Compound  System  Functional  Remark  Core-level Rh 3d5/2 binding energy (from the Fermi level, calibrated to one measured line) [eV]  Core-level Rh 3d5/2 binding-energy shift (relative to the substrate's own line) [eV]
clean Rh(111) surface  surface Rh atom (bonded to 9 Rh, and to I of the adsorbate; 0.1 Å above the adsorbate-free surface's top heavy atom; one of 3 alike) beside reacted HI (split into I (on Rh) and H (on Rh)), θ = 1.01 nm⁻²  PBEsol ΔSCF on r2SCAN+rVV10 geometries  its lab check passed, but had no case like this; other products may be lower  306.87  -0.34